Simulation summary

| Compound | Symmetry | Method | Mean sound velocity (Debye average) [km/s] | Longitudinal sound velocity along the fastest direction [km/s] | Lowest elastic wave velocity along any direction [km/s] | Zac (polycrystalline) [MRayl] | Amorphous limit of the lattice thermal conductivity at room temperature from the Cahill model [W/m·K] |
|---|---|---|---|---|---|---|---|
| Cs5RbIn2Bi2As2 | C2/m | r2SCAN+rVV10 | 1.25 | 2.58 | 0.80 | 10.5 | 0.20 |